First-principles data

compound, case, theory, average in-plane Young's modulus of the sheet [N/m]
BiSbSe3, sheet, LDA, 70.74